Simulation summary

| compound | symmetry | system | functional | remark | result |
|---|---|---|---|---|---|
| Al_6 on β-Si3N4(10-10) (4.5 NH2 nm⁻² and 4.5 NH nm⁻²) | - | lowest heaped or upright form | r2SCAN+rVV10 | - | shortest Al-Al distance in the cluster 2.50 angstrom; d_min(N_surf) 2.02 angstrom; cluster-projected net spin moment, Hirshfeld scheme 0.0 μB; E_adh, frozen free-cluster reference (positive = bound) 3.26 eV |
| amorphous In-Ga-Zn oxide (In:Ga:Zn = 1:3:6) | - | Ga atom (bonded to 4 O; 2.55 Å from the defect) at an O vacancy (charge +2; the missing O was bonded to 1 Ga and 2 Zn; nearest metals Zn at 2.3 Å, Zn at 2.4 Å, Ga at 2.5 Å, Zn at 2.9 Å and Ga at 3.0 Å) | r2SCAN | such values missed their lab check; a learned potential made the glass | ⁷¹Ga quadrupole coupling C_Q (eQV_zz/h) 25.4 MHz; electric-field-gradient (EFG) asymmetry η 0.48 |
| monoclinic (P21/c) HfO2 with Al on 3.12% of the cation sites and H on 1.56% of the anion sites | - | stress-free, one quasi-random Hf31AlO63H cell | HSE06 | - | ⟨ε^S⟩, static relative permittivity 16.6; lowest principal static κ at fixed strain 14.1; ε2^S (static, ε1^S ≤ ε2^S ≤ ε3^S, principal values) 17.2; largest eigenvalue of the static dielectric tensor at fixed strain 18.6 |
| initially clean Pd(111) after adsorption of 22.9 O atoms per nm² | - | 0.79 nm² cell | r2SCAN+rVV10 | a rebuilt layer, which a real surface needn't reach; from a provisional projection; its electronic state is in doubt; r2SCAN+rVV10's magnetism here may be an artefact | initial (pre-modification) average ICOHP of the surviving Pd–Pd back bonds of a lifted surface Pd that gains 3 O from the added atoms -0.88 eV; average ICOHP of the intact back bonds to Pd after modification, for a lifted surface Pd atom bonded to 3 added O -0.45 eV |
| amorphous In-Ga-Zn oxide (In:Ga:Zn = 3:1:2) | - | O atom (of a hydroxyl; neighbours Zn at 2.14 Å (which has 4 O), In at 2.22 Å (6 O), Zn at 2.23 Å (5 O); H at 0.965 Å; 0.97 Å from the defect) at interstitial H (charge -1; as a hydroxyl; nearest metals Ga at 2.6 Å, In at 2.7 Å, In at 2.7 Å, Zn at 2.8 Å and Zn at 2.8 Å) | r2SCAN | not checked against measurements; a learned potential made the glass; metals trap two of the electrons, and in HSE06 such forms are almost never as stable as charge +1; includes a lasting rearrangement of the glass; without the cell's charged background, about 0.2 eV higher per unit of positive charge; with the core hole its sign may differ | O 1s binding energy shift in the initial-state approximation, relative to the O mean in the pristine film 0.68 eV; change in the atom's initial-state O 1s binding energy on introducing the defect 0.48 eV |
| perovskite SrZrO3 with 1 Ga substituting for Zr and 1 H interstitial per 8 formula units | - | lowest arrangement found, stress-free, space group P1, pseudocubic axes a ≤ b ≤ c | PBEsol | not checked against measurements; includes local shifts around the defects | site-averaged Zr polar displacement δa 0.000 angstrom; polar displacement parallel to b averaged over zirconium sites 0.003 angstrom; mean polar off-centring of zirconium along the c axis 0.020 angstrom |
| silicon-rich amorphous SiN:H network in which H makes up 13% of the atoms (Si52N56H16 cell) | - | reaction Si-Si + NH3 → Si-NH2 + H-Si of one molecule with one Si-Si bond, at one 2.6 Å bond picked for a low transition state, with the attacked Si bonded to 2 N and 2 Si, and the leaving Si to 1 N and 3 Si at angles of 109°, 112° and 126° to the bond | r2SCAN+rVV10 | this method missed its lab check on reaction energies; the glass is a bond-switching model | reaction energy ΔE referenced to the isolated molecule and the bare glass, negative if favorable -0.61 eV |
| amorphous InGaZnO4 with 6.9 OH/nm² | - | band of the antisymmetric Zn-O stretch of O bonded to Hf and two Zn (one mode per cell) at the reacting site before the step O-H* + O-HfCl3* → (O)2HfCl2* + HCl (earlier: HfCl4 binds at O-H and loses Cl as HCl), 1.2 nm² cell | r2SCAN+rVV10 | one small patch, and a learned potential made the glass; less sure, as it couples to atoms that were held | relative contribution of the named vibration to the band 79 % |
| rutile TiO2 with 4 Zn for Ti and 8 Sb for Ti in 12 formula units | - | lowest arrangement found, stress-free, space group P42/mnm, the ideal rutile cell's axes a ≤ b | LDA | the same calculation in PBEsol on the r2SCAN+rVV10 structure missed its lab check | electronic dielectric constant along a 4.58; optical dielectric constant along the b axis 4.58; optical dielectric constant along the c axis 4.92 |
| aqueous-phase oxidation of GeH2F-SiH3 (a cluster representing SiGe) at the Ge-Si bond by the HO2⁻ ion | - | 3 further explicit waters, etchant at 1 mol/L, an alternative to the lowest path found, multistep oxidation | LC-ωPBE-D3(BJ)/SMD//B3LYP-D4 | this method missed its lab check; rough, as a constrained structure stands in for a saddle; the vibrations don't confirm a saddle; ωB97M-V's barriers for Ge and SiGe are far above those from measured etch rates | activation free energy at 25 °C (largest rise from the reactants or any earlier minimum) 80.3 kJ/mol |
| zinc-blende GaAs | F-43m | vacancy of As next to interstitial H, net spin 1 μB at charge +1 and 0 μB at charge 0 | HSE06 | one charge is never the lowest (negative U); one vibration describes it poorly; from an extrapolated curve; such barriers missed their lab check, and real ones can be far lower | nonradiative electron capture barrier in the Marcus approximation, charge state +1 before capture 0.04 eV; classical hole capture barrier at charge 0 from the configuration coordinate diagram 0.10 eV; Marcus barrier height for hole trapping at the defect with charge 0 0.06 eV |
| cubic yttrium sesquioxide | - | (Ge_Y–Ge_Y) defect complex, charge +1, spin 1/2, on the Y site with 6 O at a mean 2.28 Å and the Y site with 6 O at a mean 2.28 Å, about C1 symmetry, nucleus: O with 3 Y at 2.17 to 2.23 Å, 2.59 Å from the atom with the most spin | HSE06 | this charge is never the stable one | p-projected spin magnetization within the atom's PAW sphere 0.047 electrons |
| amorphous GaZnO_x (Ga/Zn = 2/1) | - | Ga atom (neighbours O at 1.86, 1.87 and 1.87 Å; nearest metal Ga at 2.75 Å; 1.97 Å from the defect) with the most spin in its sphere at an O vacancy holding one H (charge 0; as H on metal; the missing O was bonded to 3 Ga; nearest metals Ga at 1.7 Å, Ga at 2.0 Å, Ga at 2.0 Å, Zn at 3.5 Å and Ga at 3.5 Å) | r2SCAN | not checked against measurements; a learned potential made the glass; this method's Ga and In couplings were 30 to 70% too small in two measured radicals; the isotropic part lacks core polarization; this form is never the stable one in HSE06 | ⁶⁹Ga Fermi-contact hyperfine constant 2185 MHz; smallest-magnitude principal value of the ⁶⁹Ga hyperfine tensor 2122 MHz; intermediate-magnitude ⁶⁹Ga A-tensor principal component 2125 MHz; principal ⁶⁹Ga hyperfine coupling constant of largest magnitude 2307 MHz |
| CH3 on the Ru(10-15) surface at a 2,3-dimethyl-1,3-butadiene precoverage of 1.2 molecules nm⁻² | - | 1.69 nm² cell, dmbd: 2,3-dimethylbutadiene | RPBE//rev-vdW-DF2 | the same calculation in rev-vdW-DF2 missed its lab check on clean surfaces | adsorption energy (negative values indicate binding) -2.09 eV |
| 4H-carborundum | #186 | Mn_Si center, 4H polytype, quasi-cubic (k) Si site, charge +1, 2 unpaired electrons | HSE06 (partly with r2SCAN force constants) + T-matrix | not checked against measurements; the defect's scattering is probably a little low; a charged defect's resonance can depend on the cell's size; leaves out scattering by the defect's spin or reorientation; from a small supercell, whose images affect the defect strongly | lowest phonon resonance frequency (sharp or broad resonance) in the scattering phase shifts 6.3 THz |
| product-side complex on the gas-phase ligand-exchange pathway from TiF4 + SnCl4 to TiClF3 + SnCl3F | - | singlet | ωB97M-V//ωB97X-D3(BJ) | not checked against measurements | ΔH_298 with respect to the isolated reactants 22.2 kJ/mol |
| gas-phase proton-transfer reaction Sn(CH3)4 + CH3SH → Sn(CH3S)(CH3)3 + CH4 | - | - | transition-state theory with Eckart tunneling on ωB97M-V//ωB97X-D3(BJ) | this method missed its lab check on rates | common logarithm of the limiting high-pressure reaction probability per collision at 100 °C -26.9; common logarithm of the limiting high-pressure reaction probability per collision at 200 °C -22.3; common logarithm of the limiting high-pressure reaction probability per collision at 300 °C -19.2; common logarithm of the limiting high-pressure reaction probability per collision at 400 °C -17.0 |
| clean Ir(111) surface | - | band of the umbrella of CH3 bonded to Ir (one mode per cell) at the reacting site after the step Pt(MeCp)Me3 → Pt(MeCp)Me2* + Me*, 1.0 nm² cell | PBEsol | not checked against measurements; other bonds also changed, which the equation doesn't show; the product may have lower forms | absolute IR intensity A per cell (E-field perpendicular to the surface) 0.6 km/mol |
| zirconium(IV) silicate (ZrSiO4) | #141 | (V_O–V_O) defect complex, charge -1, spin 1/2, about C2 symmetry, nucleus: O with 1 Si at 1.62 Å and 2 Zr at 2.13 to 2.26 Å, 3.96 Å from the atom with the most spin, mean of 2 alike | HSE06 | this charge is never the stable one | smallest-magnitude principal value of the ¹⁷O hyperfine tensor -5.31 MHz; intermediate-magnitude principal value of the ¹⁷O hyperfine tensor -5.37 MHz; ¹⁷O A-tensor eigenvalue of largest magnitude -8.46 MHz; core spin-polarisation contribution to A_iso(¹⁷O) 0.60 MHz |
| bare Ta(110) surface | - | ordered monolayer of the phosphonic acid C8H19O3P (R-PO(OH)2 → RPO3H* + ½ H2, R = octyl), 3.72 molecules per nm², 2 per cell | rev-vdW-DF2 | - | mean number of adsorbate–substrate bonds 3 per molecule |
| wurtzite beryllium monoxide | - | Cu interstitial migration, path: the lowest for long-range travel within one plane, charge 0 | HSE06 | a rival form or path lies close; the supercell may bias an open shell's anisotropy; not checked against measurements | lowest eigenvalue of the saddle-point elastic dipole tensor relative to the orientation-averaged ground state (positive for lattice expansion) -1.3 eV; ΔP2 (ΔP1 ≤ ΔP2 ≤ ΔP3), principal values of the saddle-point elastic dipole minus the orientation-averaged ground-state dipole, positive = expansive -1.1 eV; largest principal value of the saddle-point elastic dipole tensor relative to the orientationally averaged ground-state dipole tensor (positive for lattice expansion) 7.0 eV |
| oxygen interstitial close to the amorphous HfO2/amorphous Al2O3 interface | - | 1.9 Å into the amorphous Al2O3 from interface 1, bonded to 1 Al + 2 Hf at charge +2, bonded to 2 Al + 1 Hf at charge -2, Fermi level at the VBM of amorphous HfO2, against O2 molecules | HSE06 | one site in one model; the defect moves or rebonds away from this site; its depth differs with its charge; not checked against measurements | defect formation energy E_f for q = -1 3.46 eV |
| amorphous In-Zn oxide (In:Zn = 1:5) | - | Zn atom (bonded to 4 O; 3.24 Å from the defect) at an O vacancy holding one H (charge -1; as H on metal; the missing O was bonded to 1 In and 3 Zn; nearest metals Zn at 1.7 Å, Zn at 1.9 Å, In at 2.1 Å, Zn at 2.6 Å and Zn at 2.9 Å) | r2SCAN | not checked against measurements; a learned potential made the glass; it may ionize in a larger cell; metals trap two of the electrons, and in HSE06 such forms are almost never as stable as charge +1; without the cell's charged background, about 0.2 eV higher per unit of positive charge; with the core hole its sign may differ | Zn 1s binding energy shift in the initial-state approximation, relative to the Zn mean in the pristine film 0.01 eV; change in the atom's initial-state Zn 1s binding energy on introducing the defect -0.07 eV |
| alpha-aluminum(III) oxide | - | Au_Al center, charge +1, spin 1/2, about C1 symmetry, nucleus: O with 3 Al at 1.90 to 2.08 Å and 1 Au at 2.01 Å, 2.01 Å from the atom with the most spin | r2SCAN on HSE06 geometries | in a test radical the isotropic part was over 25% off the all-electron value | ¹⁷O isotropic hyperfine coupling constant -15.8 MHz; uniaxial hyperfine constant b of the oxygen-17 nucleus (A∥ = a + 2b) -5.93 MHz |